First-principles data

* a-InGaZnO (In:Ga:Zn = 2:1:2), O atom (bonded to 3 In; 1.64 Å from the defect) at interstitial H (charge +1; as a hydroxyl; nearest metals In at 2.6 Å, Zn at 2.7 Å, In at 2.7 Å, In at 2.7 Å and In at 2.8 Å): r²SCAN (remark: such values missed their lab check; a learned potential made the glass; the sign means little, as η is near 1) ¹⁷O quadrupole coupling constant (C_Q) 4.39 MHz, EFG asymmetry parameter η 0.97
* unsupported 8-cation-layer Hf0.5Zr0.5O2 (112) slab cleaved from the tetragonal P42/nmc phase, indexed with a = 3.6 Å, b = 3.6 Å, c = 5.2 Å, alternating Hf/Zr layers, coverage of 3 H2O per 37 Å² surface cell on each side: PBEsol on r²SCAN+rVV10 geometries (remark: not checked against measurements; it may have no barrier to the lower form; only metastable) energy with respect to the bulk monoclinic (P21/c) phase and isolated H2O at 0 K 12.7 meV per cation
* gas-phase reaction Ti(MeCp)(NMe2)3 → Ti(MeCp)(NMe2)2 + NMe2: r²SCAN-D4//PBE0-D3(BJ) (remark: not checked against measurements) bond dissociation enthalpy (BDE) at 298 K 272.3 kJ mol⁻¹
* COH adsorbed on Si-terminated tetragonal MoSi2(112): RPBE//rev-vdW-DF2 (remark: the same calculation in rev-vdW-DF2 missed its lab check) formation energy relative to CH4(g), H2O(g) and H2(g) 2.44 eV
* gas-phase dissociative ionization e⁻ + SnMe2(iPr) → SnMe2 + iPr⁺ + 2 e⁻: ωB97M-V//ωB97X-D3(BJ) (remark: not checked against measurements) thermodynamic energy threshold E_thr at 0 K 8.57 eV
* polar orthorhombic (Pca21) ZrO2 with Lu on 12.5% of the cation sites and compensating vacancies on 3.12% of the O sites, stress-free, one quasi-random Zr28Lu4O62 cell, single domain, axis 1 the long one and 3 along the polarization as counted from fluorite: HSE (remark: not checked against measurements; the polar phase is strongly distorted) stiffness tensor element c44 58 GPa, stiffness tensor element c55 58 GPa, stiffness tensor element c66 93 GPa
* the gas-phase dissociative electron attachment e⁻ + IrCl(CO)3 → Ir(CO)3 + Cl⁻: B2GP-PLYP-D3(BJ)//ωB97X-D3(BJ) (remark: not checked against measurements) thermodynamic energy threshold E_thr at 0 K 0.47 eV
* H at the Σ9 (111)/(-1-15) asymmetric [1-10] tilt boundary of an fcc Cu bicrystal, one impurity atom per 1.00 nm²: r²SCAN (remark: not checked against measurements) surface segregation energy from an interstitial site in bulk Cu, solute at its most stable site on either fracture surface (negative if bound) -0.76 eV